Simulation summary

an independent-particle absorption spectrum with spin-orbit coupling (r²SCAN, with HSE06's shift) predicts that monoclinic CaTe2O5 [P21/c] (gap: HSE06, wavelength: 589, thickness: 500) has a calculated SOC-included offset of the absorption edge above E_g of 0.18 eV, a refractive index at 589 nm including spin-orbit coupling of 1.99 and a SOC-included refractive-index anisotropy Δn at 589 nm of 0.130.
an independent-particle absorption spectrum with spin-orbit coupling (r²SCAN, with HSE06's shift) gives PbS3 [P21/m] (gap: HSE06, wavelength: 589, thickness: 500) a calculated SOC-included offset of the absorption edge above E_g of 0.11 eV, a refractive index at 589 nm including spin-orbit coupling of 3.49 and a SOC-included refractive-index anisotropy Δn at 589 nm of 0.224.
an independent-particle absorption spectrum with spin-orbit coupling (r²SCAN, with G0W0's shift) gives monoclinic Cd2Zn2TeSe3 [C2] (gap: G0W0, wavelength: 589, thickness: 500) a calculated SOC-included offset of the absorption edge above E_g of 0.00 eV, a refractive index at 589 nm including spin-orbit coupling of 2.84 and a SOC-included refractive-index anisotropy Δn at 589 nm of 0.075.
an independent-particle absorption spectrum with spin-orbit coupling (r²SCAN, with HSE06's shift) gives triclinic BiZn2VO6 [P-1] (gap: HSE06, wavelength: 589, thickness: 500) a calculated SOC-included offset of the absorption edge above E_g of 0.03 eV, a refractive index at 589 nm including spin-orbit coupling of 2.22 and a SOC-included refractive-index anisotropy Δn at 589 nm of 0.063.
an independent-particle absorption spectrum with spin-orbit coupling (r²SCAN, with HSE06's shift) gives cinnabar-type HgSe [P3221] (gap: HSE06, wavelength: 589, thickness: 500) a calculated SOC-included offset of the absorption edge above E_g of 0.23 eV, a refractive index at 589 nm including spin-orbit coupling of 3.63 and a SOC-included refractive-index anisotropy Δn at 589 nm of 0.399.